{"compound": "HfSb", "space_group": "P213", "system": "(201) slab", "method": "r2SCAN", "specific surface energy [J/m²]": 1.21}
{"compound": "LaMg2Ni9", "space_group": "R-3m", "system": "(01-15) slab", "method": "r2SCAN", "specific surface energy [J/m²]": 1.78}
{"compound": "TmAgTe2", "space_group": "P-3m1", "system": "(10-11) surface", "method": "r2SCAN+rVV10", "specific surface energy [J/m²]": 0.48}
{"compound": "Bi3SbO7", "space_group": "P-1", "system": "(110) surface", "method": "r2SCAN", "remark": "may be polar", "specific surface energy [J/m²]": 0.72}